Computed values

1. H-transfer step from adsorbed CH2CHCCH to the Mo(111) surface, CH2CHCCH* → CH2CHCC* + H*: rev-vdW-DF2 (remark: this method missed its lab check) energy barrier for the surface reaction from the adsorbed initial state 0.37 eV, transition-state energy referenced to the vapor-phase reactant -3.72 eV
2. the reaction Al(CH3CH(CH2)CH3)3Br* → Al(CH3CH(CH2)CH3)2Br* + CH3CH(CH2)CH3* on Al-terminated Al3Ta(110): RPBE//rev-vdW-DF2 (remark: only an estimate, as no saddle converged) energy barrier for the surface reaction from the adsorbed initial state 0.52 eV
3. the reaction Al(CH3CH(CH2)CH3)(CH3)* → Al(CH3CH(CH2)CH3)* + CH3* on Al-terminated γ-TiAl(110): rev-vdW-DF2 (remark: this method missed its lab check) energy barrier for the surface reaction from the adsorbed initial state 0.06 eV
4. reaction Al(hfac)(CH3)* → Al(hfac)* + CH3* on Cu(111), hfac: hexafluoroacetylacetonate: rev-vdW-DF2 (remark: this method missed its lab check) energy barrier for the surface reaction from the adsorbed initial state 0.91 eV
5. the reaction CCCCO* → CCC* + CO* on Ru(10-11): rev-vdW-DF2 (remark: this method missed its lab check) energy barrier for the surface reaction from the adsorbed initial state 0.41 eV
6. surface dissociation step CN(ad) → C(ad) + N(ad) on Al3Sc(111), Al/Sc termination: r²SCAN+rVV10//rev-vdW-DF2 (remark: the same calculation in rev-vdW-DF2 missed its lab check; the surface itself rearranges) energy barrier for the surface reaction from the adsorbed initial state 0.83 eV
7. PF* dissociation to F* and P* on the Si-terminated Mo3Si(110) surface: r²SCAN+rVV10//rev-vdW-DF2 (remark: the same calculation in rev-vdW-DF2 missed its lab check) energy barrier for the surface reaction from the adsorbed initial state 0.04 eV
8. the reaction CHC* → CH* + C* on Al/Ir-terminated IrAl(110): RPBE//rev-vdW-DF2 energy barrier for the surface reaction from the adsorbed initial state 2.31 eV
9. the reaction Co(CH3C(O)CHC(CH2)O)(acac)* → Co(acac)* + CH3C(O)CHC(CH2)O* on Co/Si-terminated CoSi(100), acac: acetylacetonate: rev-vdW-DF2 (remark: this method missed its lab check; DFT didn't follow the whole path) energy barrier for the surface reaction from the adsorbed initial state 0.97 eV
10. dissociation of adsorbed acac into adsorbed CH3C(O)CHC(CH2)O and H on Pt(111), acac: acetylacetonate: optB88-vdW//rev-vdW-DF2 (remark: the same calculation in rev-vdW-DF2 missed its lab check) energy barrier for the surface reaction from the adsorbed initial state 0.82 eV
11. the reaction Al(dmap)(CH3)2* → Al(CH3)2* + dmap* on Al-terminated θ-CuAl2(001), dmap: 1-dimethylamino-2-propoxide: optB88-vdW//rev-vdW-DF2 (remark: the same calculation in rev-vdW-DF2 missed its lab check) energy barrier for the surface reaction from the adsorbed initial state 1.01 eV, transition-state energy referenced to the vapor-phase reactant -0.76 eV
12. the reaction Ti(N(CH3)2)* → Ti(CH3NCH2)* + H* on Al-terminated Al3Ti(110): rev-vdW-DF2 (remark: this method missed its lab check; the program warned about an electronic state; the barrier may be too low, as DFT didn't follow the whole path) energy barrier for the surface reaction from the adsorbed initial state 0.54 eV
13. elementary step CHCCHC* + * → CCHC* + CH* on Ir(111): optB88-vdW//rev-vdW-DF2 (remark: the same calculation in rev-vdW-DF2 missed its lab check; a much lower path may exist) energy barrier for the surface reaction from the adsorbed initial state 1.29 eV
14. splitting of an adsorbed C2H2 molecule into 2 CH adspecies on Ni(111): RPBE//rev-vdW-DF2 energy barrier for the surface reaction from the adsorbed initial state 1.09 eV, transition-state energy referenced to the vapor-phase reactant -0.90 eV
15. surface reaction NH2N(a) → NHN(a) + H(a) on the N termination of ε-TaN(10-11): optB88-vdW//rev-vdW-DF2 (remark: the same calculation in rev-vdW-DF2 missed its lab check) energy barrier for the surface reaction from the adsorbed initial state 0.98 eV
16. H-transfer step from adsorbed CH2CHC(O)CHCC to the Rh(211) surface, CH2CHC(O)CHCC* → CHCHC(O)CHCC* + H*: optB88-vdW//rev-vdW-DF2 (remark: the same calculation in rev-vdW-DF2 missed its lab check) energy barrier for the surface reaction from the adsorbed initial state 0.53 eV
17. Cp(ads) → cyclo[CCHCHCHCH](ads) + H(ads) on the Si-terminated (10-12) surface of NbSi2: rev-vdW-DF2 (remark: this method missed its lab check) energy barrier for the surface reaction from the adsorbed initial state 0.97 eV
18. CH3N(CH3)CH2C(CH2)O* -> CH3N(CH3)CHC(CH2)O* + H* on δ-Ni2Si(100) with Ni termination, in the b < a < c setting: r²SCAN+rVV10//rev-vdW-DF2 (remark: the same calculation in rev-vdW-DF2 missed its lab check) energy barrier for the surface reaction from the adsorbed initial state 1.26 eV
19. elementary step SiBrCl2* + * → SiBrCl* + Cl* on tetragonal MoSi2(112) with Si termination: r²SCAN+rVV10//rev-vdW-DF2 (remark: the same calculation in rev-vdW-DF2 missed its lab check; the saddle is mainly another motion than the bond's breaking) energy barrier for the surface reaction from the adsorbed initial state 0.23 eV
20. reaction Me-amd* → CH3NC(CH3)NCH2* + H* on Ni/Si-terminated NiSi(111), Me-amd: N,N'-dimethylacetamidinate: r²SCAN+rVV10//rev-vdW-DF2 (remark: the same calculation in rev-vdW-DF2 missed its lab check) energy barrier for the surface reaction from the adsorbed initial state 1.45 eV
21. reaction Mo((CH3)3CNH)(NH3)* → Mo((CH3)3CNH2)(NH2)* on Mo/N-terminated β-Mo2N(001): rev-vdW-DF2 (remark: this method missed its lab check; the program warned about an electronic state; further bonds break past the saddle) energy barrier for the surface reaction from the adsorbed initial state 1.11 eV
22. the reaction cyclo[CH(SiH)CHCHCHCH]* → cyclo[CH(Si)CHCHCHCH]* + H* on Si-terminated PtSi(011) (axes b < a < c): optB88-vdW//rev-vdW-DF2 (remark: the same calculation in rev-vdW-DF2 missed its lab check) energy barrier for the surface reaction from the adsorbed initial state 0.63 eV
23. surface decomposition of Ni(CH2CHCH2)* to Ni(CH2CHCH)* + H* on the Si termination of NiSi2(111): RPBE//rev-vdW-DF2 (remark: the barrier may be too low, as DFT didn't follow the whole path) energy barrier for the surface reaction from the adsorbed initial state 1.94 eV
24. decomposition of chemisorbed or physisorbed AlH(CH3)2 to surface-bound Al(CH3)2 and H on Al/Ni-terminated NiAl(110): RPBE//rev-vdW-DF2 energy barrier for the surface reaction from the adsorbed initial state 0.06 eV, transition-state energy referenced to the vapor-phase reactant -1.01 eV
25. the reaction SiH2F2* → SiHF2* + H* on Si/Ti-terminated C54-TiSi2(131) (axes a < b < c): rev-vdW-DF2 (remark: this method missed its lab check) energy barrier for the surface reaction from the adsorbed initial state 0.02 eV, transition-state energy referenced to the vapor-phase reactant -1.24 eV
26. reaction Ti(N(CH3)2)3(Cp)* → Ti(CH3NCH2)(N(CH3)2)2(Cp)* + H* on Si-terminated TiSi(210) (axes b < c < a): optB88-vdW//rev-vdW-DF2 (remark: the same calculation in rev-vdW-DF2 missed its lab check) energy barrier for the surface reaction from the adsorbed initial state 0.84 eV, transition-state energy referenced to the vapor-phase reactant -0.50 eV
27. decomposition of chemisorbed or physisorbed CH3OH to surface-bound CH3O and H on Co/Si-terminated CoSi2(110): RPBE//rev-vdW-DF2 energy barrier for the surface reaction from the adsorbed initial state 0.61 eV, transition-state energy referenced to the vapor-phase reactant 0.43 eV
28. reaction cyclo[CH(SiH)CHCHCHCH]* → (Cp)* + SiH* on Si-terminated TaSi2(10-12): rev-vdW-DF2 (remark: this method missed its lab check) energy barrier for the surface reaction from the adsorbed initial state 0.69 eV
29. elementary step Al(CH3)3* + * → Al(CH3)2* + CH3* on W(110): r²SCAN+rVV10//rev-vdW-DF2 (remark: the same calculation in rev-vdW-DF2 missed its lab check; the saddle is mainly another motion than the bond's breaking) energy barrier for the surface reaction from the adsorbed initial state 0.08 eV, transition-state energy referenced to the vapor-phase reactant -2.21 eV
30. reaction Ru(EtCp)2* → Ru(cyclo[C(CHCH3)CHCHCHCH])(EtCp)* + H* on Ru/Si-terminated CsCl-type RuSi(110): rev-vdW-DF2 (remark: this method missed its lab check) energy barrier for the surface reaction from the adsorbed initial state 0.84 eV, transition-state energy referenced to the vapor-phase reactant -0.07 eV
31. the reaction Ru(chd)(CO)3* → Ru(cyclo[CH2CHCHCHCHCH])(CO)3* + H* on Al-terminated RuAl(100), chd: 1,3-cyclohexadiene: optB88-vdW//rev-vdW-DF2 (remark: the same calculation in rev-vdW-DF2 missed its lab check; an adsorbed state has a lower form, perhaps behind a barrier; the barrier may be too low, as DFT didn't follow the whole path) energy barrier for the surface reaction from the adsorbed initial state 0.71 eV
32. SiF2N(CH3)2(ads) → SiFN(CH3)2(ads) + F(ads) on Si-terminated IrSi(011) (axes b < a < c): r²SCAN+rVV10//rev-vdW-DF2 (remark: the same calculation in rev-vdW-DF2 missed its lab check) energy barrier for the surface reaction from the adsorbed initial state 0.71 eV